{"compound": "AuAsO₄", "space_group": "C2/c, monoclinic", "method": "DFT (r2SCAN)", "net moment [μB/atom]": 0.00}